Computed values

We ran PBEsol on a (11-20) film of InGaN2 (~8 Å thick, indexed on the ordered crystal's axes) and found that its VBM depth below vacuum is 5.46 eV.
When MnNi4 (I4/mmm, no. 139) is calculated with MEAM (force field), the volume per atom is 11.2 Å3/atom.